{"formula": "monoclinic ordered Na0.5Li1.5SrO2", "sg": "Cm", "xc": "GGA-PBEsol", "mean distance from Na to its 7 nearest neighbours [Å]": 2.416, "mean distance from Li to its 7 nearest neighbours [Å]": 2.249}